DFT results

## Ru₂CoNi₃ (space group P3m1, #156)
DFT (PBEsol) results
remark: without LO-TO splitting
highest zone-center phonon: 295 cm-1

## ScPdP (space group Pnma)
DFT (PBEsol) results
remark: without LO-TO splitting
highest zone-center phonon: 361 cm-1

## La4RuAu (space group C2/c)
PET-OMAD-S (machine-learned potential) results
remark: without LO-TO splitting
highest zone-center phonon: 152 cm-1

## Nb₃V₄Sn₂ (space group P3̄m1, #164)
PET-MAD-S 1.6 (machine-learned potential) results
remark: without LO-TO splitting
highest zone-center phonon: 266 cm-1